DFT-PBEsol gives a neutral Ge monovacancy (VGe) (4-fold site) in Sr2Ir4AlGe3 (P-4m2, no. 115) (supercell size: 30 atoms, reference: pure elements) a formation energy of 2.9 eV.